Compound  Case  Theory  Remark  Result
a shorted capacitor of tetragonal (P4mm) PbTiO3 (001) between Pt(001) electrodes  17 cation planes thick, ending in PbO, fcc Pt strained to fit the film, abrupt single-domain model  r2SCAN+rVV10  this method missed its lab check; includes any change in the interface's bonding  change in the electron barrier on polarization switching (pointing away from the electrode minus toward it) 0.40 eV; change in the electron barrier on polarization switching (pointing away from the electrode minus toward it, scaled to a thick film) 0.42 eV; effective screening length 0.020 Å
shorted metal-ferroelectric-metal structure of Pca2_1 Hf₀.₅Zr₀.₅O₂(001) with W(110) as top and bottom electrodes  8 cation planes thick, ordered alloy, bcc W strained to fit the film, abrupt single-domain model, polarization counted from cubic fluorite, with Ta in place of all the outermost cations and 1/2 O added for each outermost cation at its top interface, at the top electrode  LDA on r2SCAN+rVV10 geometries  the same calculation in r2SCAN+rVV10 missed its lab check; includes any change in the interface's bonding  change in the electron barrier on polarization switching (pointing away from the electrode minus toward it) 0.68 eV